Calculated properties

We ran TM on Rh substituting for Ti in Ti3Ni4 (R-3) (1 in 12) (remark: doubtful: it includes the strain energy of another functional's geometry) and found that its energy of substitution is 0.37 eV.

When a (010) thin film of Mn-Ir compound Mn2Ir (about 7 Å thick) is calculated with GGA-PBEsol (remark: not the ground state; doubtful), the workfunction is 4.56 eV.

When the Pt-Pd-Cu compound Pt5PdCu4 (P4/mmm) is calculated with PET-OMat-S (machine-learned potential), the volume is 14.1 A^3/atom.

When the W-Cr compound WCr5 (C2/m) is calculated with GGA-PBEsol, the K_0 is 285 GPa.